Formula & Space group & Method & Remark & Bulk modulus B$_0$ [GPa] \\
\hline
Li$_2$HgSiS$_3$Se & Cm & GGA-PBEsol & - & 43 \\
In4AsP3 & Cm & PET-OMat-S (machine-learned potential) & - & 55 \\
NbRhZn & I4mm & GGA-PBEsol & - & 189 \\
CoCuAu$_8$ & Cmmm & EAM (force field) & not the ground state & 162 \\
Ga$_4$BP$_5$ & I$\bar{4}$m2 & PET-OMat-S+D3(BJ) (machine-learned potential) & - & 95 \\
Ti2VCN2 & Cm & GGA-PBEsol & - & 276 \\
LaFe$_2$C$_2$ & I4/mmm & HSE & - & 176 \\
Au$_3$Zn$_2$ & I4/mmm & GGA-PBEsol & - & 150 \\
WRu$_3$ & Pmm2 & MACE-MPA-0 (machine-learned potential) & - & 334 \\
Pd$_9$Mg$_2$Cd & P$\bar{3}$m1 & GGA-PBEsol & - & 157 \\
ZrHf2B6 & P6/mmm & GGA-PBEsol & - & 261 \\
SrAu2ZnGa & I-4m2 & PET-OMat-S (machine-learned potential) & - & 61 \\
BeCuAgSiS4 & I-4 & BEEF-vdW & - & 72 \\
Sn$_2$Ge$_4$Se$_2$TeS$_3$ & Cm & MACE-MPA-0 (machine-learned potential) & - & 31 \\
ordered HfSSe$_{0.5}$Te$_{0.5}$ & P3m1 & rVV10 & - & 35 \\
B4P2AsSb & Pmm2 & GFN1-xTB (tight binding) & - & 147 \\
Pt$_5$Rh & P4/mmm & GGA-PBEsol & - & 290 \\
Cs2Mg3Zr2S8 & P-1 & MACE-MPA-0+D3(BJ) (machine-learned potential) & - & 25 \\
Sc$_3$Ru$_2$In$_3$ & P$\bar{6}$2m & GGA-PBEsol & - & 103 \\
ordered Ga$_{0.5}$Al$_{0.5}$BAsP & Pm & DFT-LDA & - & 103 \\
ordered Sr$_{0.5}$Ca$_{0.5}$SnTeS & P2/m & PET-OMat-S (machine-learned potential) & - & 42 \\
Lu$_2$CuAl$_3$ & Cm & GGA-PBEsol & - & 88 \\
SrYIr$_4$ & F$\bar{4}$3m & GGA-PBEsol & - & 192 \\
AgCuIn$_2$Se$_4$ & I$\bar{4}$2m & GGA-PBEsol & - & 59 \\
ordered Ga$_{0.5}$Al$_{0.5}$BAs$_2$ & Pm & PET-OMat-S (machine-learned potential) & - & 83 \\
PtPdZn & I4mm & GGA-PBEsol & - & 205 \\
In$_2$SnS$_5$ & P1 & GGA-PBEsol & - & 16 \\
Ti$_4$PtAg & P4/mmm & EAM (force field) & doubtful: it relaxed to a cell whose proportions differ from the given one's by over 8% & 108 \\
ordered ZrSi$_{0.75}$Ge$_{0.25}$Te$_{0.5}$Se$_{0.5}$ & Fmm2 & MACE-MPA-0 (machine-learned potential) & doubtful: it relaxed to a cell whose proportions differ from the given one's by over 8% & 98 \\
Y3Sc3CuSi2 & P-62m & PET-MAD-S 1.6 (machine-learned potential) & - & 69 \\
ordered Al$_{0.5}$In$_{0.5}$P & Cm & GGA-PBEsol & - & 76 \\
SrIrRhS$_6$ & P312 & GGA-PBEsol & - & 75 \\